[DFT-r2SCAN] 4H-silicon carbide, P incorporated on the Si sublattice neighboring Cl incorporated on the C sublattice, 4H polytype, charge +2, Cs symmetry, local vibrational mode: the highest of 3, mostly of atoms other than the defect's P, in a phonon gap (remark: its lab check passed, but had no case like this): ¹²C→¹³C isotope shift of the harmonic frequency for one C atom 1.80 Å from the defect's P = -18.5 cm^-1